Calculated properties

formula & symmetry & system & method & density of electronic states g(E) within roughly 0.4 eV on either side of the Fermi level [states/eV per atom] \\
\hline
Nb1 Se4 W1 & P-6m2, no. 187 & neutral vacancy on the Se sublattice (next to 3 Nb), 24-atom cell & PBE+D3(BJ) & 0.277 \\